First-principles data

At the HSE06 level, the H–N complex (H_{i}–N_{O}) in theta-Al2O3 (C2/m) (charge +1, spin 1/2, on the O site with 3 Al at a mean 1.79 Å, about C1 symmetry, nucleus: O with 3 Al at 1.75 to 1.88 Å, 2.84 Å from the atom with the most spin) (remark: this charge is never the stable one) shows an oxygen-17 hyperfine interaction tensor eigenvalue closest to zero of 0.10 MHz, a ¹⁷O HFC principal value Aii (second largest in magnitude) of 0.13 MHz, a ¹⁷O HFC principal value Aii (greatest in magnitude) of -7.07 MHz and a core-polarisation term of the isotropic ¹⁷O HFCC of 1.68 MHz.
At the HSE06 level, the Si–La complex (Si_{Hf}–La_{Zr}) in ordered Hf0.5Zr0.5O2 (Pc) (polar orthorhombic phase, Hf and Zr in alternate (001) planes, charge 0, spin 1/2, about C1 symmetry, nucleus: O with 1 Hf at 1.99 Å, 1 Zr at 2.05 Å and 1 O at 2.19 Å, with the most spin) (remark: a lower, rearranged state exists) shows an oxygen-17 hyperfine interaction tensor eigenvalue closest to zero of 50.2 MHz, a ¹⁷O HFC principal value Aii (second largest in magnitude) of 52.0 MHz, a ¹⁷O HFC principal value Aii (greatest in magnitude) of -236 MHz and a core-polarisation term of the isotropic ¹⁷O HFCC of 82.6 MHz.
According to HSE06, a Pt dopant on a Ge site (Pt_{Ge}) in rutile GeO2 (P4_2/mnm) (charge +1, spin 1/2, about D2h symmetry, nucleus: O with 3 Ge at 1.88 to 1.90 Å, 3.92 Å from the atom with the most spin, mean of 8 alike) has an oxygen-17 hyperfine interaction tensor eigenvalue closest to zero of 0.70 MHz, a ¹⁷O HFC principal value Aii (second largest in magnitude) of 0.78 MHz, a ¹⁷O HFC principal value Aii (greatest in magnitude) of -3.08 MHz and a core-polarisation term of the isotropic ¹⁷O HFCC of 0.91 MHz.
According to HSE06, the In–F complex (In_{Hf}–F_{O}) in monoclinic HfO2 (charge -1, spin 1/2, on the O site with 3 Hf at a mean 2.08 Å, about C1 symmetry, nucleus: O with 2 Hf at 1.97 to 2.06 Å and 1 In at 2.16 Å, 2.16 Å from the atom with the most spin) (remark: this charge is never the stable one) has an oxygen-17 hyperfine interaction tensor eigenvalue closest to zero of -78.0 MHz, a ¹⁷O HFC principal value Aii (second largest in magnitude) of -78.5 MHz, a ¹⁷O HFC principal value Aii (greatest in magnitude) of -96.7 MHz and a core-polarisation term of the isotropic ¹⁷O HFCC of 3.60 MHz.
At the HSE06 level, the S–Fe complex (S_{O}–Fe_{Ga}) in β-Ga2O3 (charge +2, spin 5/2, on the O site with 3 Ga at a mean 1.91 Å and the Ga site with 6 O at a mean 2.00 Å, about C1 symmetry, nucleus: O with 3 Ga at 1.88 to 2.13 Å and 1 Fe at 2.02 Å, 2.02 Å from the atom with the most spin) shows an oxygen-17 hyperfine interaction tensor eigenvalue closest to zero of -7.69 MHz, a ¹⁷O HFC principal value Aii (second largest in magnitude) of -7.96 MHz, a ¹⁷O HFC principal value Aii (greatest in magnitude) of -17.0 MHz and a core-polarisation term of the isotropic ¹⁷O HFCC of 2.60 MHz.
According to HSE06, an Os dopant on a Mg site (Os_{Mg}) in cubic MgO (Fm-3m) (charge +1, spin 1/2, about D4h symmetry, nucleus: O with 6 Mg at 2.07 to 2.11 Å, 4.69 Å from the atom with the most spin, mean of 8 alike) has an oxygen-17 hyperfine interaction tensor eigenvalue closest to zero of -0.27 MHz, a ¹⁷O HFC principal value Aii (second largest in magnitude) of -0.28 MHz, a ¹⁷O HFC principal value Aii (greatest in magnitude) of -1.06 MHz and a core-polarisation term of the isotropic ¹⁷O HFCC of 0.12 MHz.
At the HSE06 level, the Ta–Si complex (Ta_{Zr}–Si_{Zr}) in monoclinic ZrO2 (charge 0, spin 1/2, about C1 symmetry, nucleus: O with 3 Zr at 2.07 to 2.17 Å, 2.8 Å from the atom with the most spin) (remark: this charge is never the stable one) shows an oxygen-17 hyperfine interaction tensor eigenvalue closest to zero of -24.2 MHz, a ¹⁷O HFC principal value Aii (second largest in magnitude) of -24.3 MHz, a ¹⁷O HFC principal value Aii (greatest in magnitude) of -32.3 MHz and a core-polarisation term of the isotropic ¹⁷O HFCC of 1.53 MHz.